S diffusion along the Σ13 (320)[001] symmetric tilt grain boundary in fcc Cu by GGA-PBEsol (remark: the same calculation in r2SCAN missed its lab check) -> segregation energy from the energetically most favorable site in bulk copper (negative if exothermic) -0.84 eV